Simulation summary

With r²SCAN+rVV10, we obtain for the reaction [C2H3O2]* + Zr(NMe2)4 → NMe2* + [C2H3O2]Zr(NMe2)3 (Zr(NMe2)4 = tetrakis(dimethylamido)zirconium) at a full inhibitor layer of acetic acid (bound by AcOH + OH* → C2H3O2* + H2O; 3.4 per nm²), less one molecule per cell, on a-SiO₂ slab with 4.1 surface OH per nm² (surface cell area 1.45 nm²) (remark: not checked against measurements; an unconfirmed saddle; one patch of a glass that a learned potential made; the slab has a lower form) a transition-state energy referenced to the reactants at infinite separation of -0.73 eV and a transition-state energy relative to the adsorbed state of 0.28 eV.
Calculations on the reaction WCl5 → WCl4* + Cl* on a-Al₂O₃ slab with 7.2 surface OH per nm² (surface cell area 1.11 nm²) with r²SCAN+rVV10 (remark: this method missed its lab check on barriers; a higher saddle may lie on the way; an unconfirmed saddle; one patch of a glass that a learned potential made; other bonds change too; the slab has a lower form) yield a transition-state energy referenced to the reactants at infinite separation of -1.81 eV.
With r²SCAN+rVV10, we obtain for the reaction O-H* + HfCp(NMe2)3 → O-Hf(C5H5)(NMe2)2* + HNMe2 (HfCp(NMe2)3 = (cyclopentadienyl)tris(dimethylamido)hafnium) at a full inhibitor layer of 3-hexyne (bound by hexyne + H* → C6H11*; 2.5 per nm²) on a-HfO₂ slab with 6.7 surface OH per nm² (surface cell area 1.19 nm²) (remark: not checked against measurements; a surface atom is drawn up, over an unknown barrier; an unconfirmed saddle; one patch of a glass that a learned potential made) a transition-state energy referenced to the reactants at infinite separation of 1.37 eV, a transition-state energy relative to the adsorbed state of 2.14 eV and an inhibitor-induced shift in transition-state energy (inhibited minus uninhibited surface, each at its best site) of 3.10 eV.
With ωB97M-V//r²SCAN+rVV10, we obtain for the reaction Ru(dmbd)(CO)3 → Ru(dmbd)(CO)2* + CO (Ru(dmbd)(CO)3 = tricarbonyl(2,3-dimethylbutadiene)ruthenium) at a full inhibitor layer of acetic acid (bound by AcOH + NH2* → C2H3O2* + NH3; 4.3 per nm²), less one molecule per cell, on amorphous Si₃N₄ with 4.3 NH₂ and 4.3 NH per 100 Å² of surface (surface cell area 1.16 nm²) (remark: not checked against measurements; an unconfirmed saddle; its edge-sharing tetrahedra may be unusually reactive; one patch of a glass that a learned potential made; the slab has a lower form) a transition-state energy referenced to the reactants at infinite separation of 1.07 eV, a transition-state energy relative to the adsorbed state of 1.89 eV and an inhibitor-induced shift in transition-state energy (inhibited minus uninhibited surface, each at its best site) of -0.17 eV.
Calculations on the reaction Ti(NMe2)4 → Ti(NMe2)3* + NMe2* (Ti(NMe2)4 = tetrakis(dimethylamido)titanium) at a full inhibitor layer of aniline (bound by aniline → C6H6N* + ½ H2; 1.9 per nm²) on clean (0001) surface of ruthenium (surface cell area 1.57 nm²) with rev-vdW-DF2//r²SCAN+rVV10 (remark: not checked against measurements; from a constrained structure, not a true saddle) yield a transition-state energy referenced to the reactants at infinite separation of 0.69 eV, a transition-state energy relative to the adsorbed state of 1.51 eV and an inhibitor-induced shift in transition-state energy (inhibited minus uninhibited surface, each at its best site) of 3.00 eV.
Calculations on the reaction MoO2Cl2 → MoO2Cl* + Cl* at a full inhibitor layer of butanethiol (bound by BuSH → C4H9* + S* + ½ H2; 2.7 per nm²) on clean (110) surface of tungsten (surface cell area 1.48 nm²) with optB88-vdW//r²SCAN+rVV10 (remark: not checked against measurements; the inhibitors move aside, over an unknown barrier; the top may be a constrained point on the way into the layer) yield a transition-state energy referenced to the reactants at infinite separation of -0.08 eV.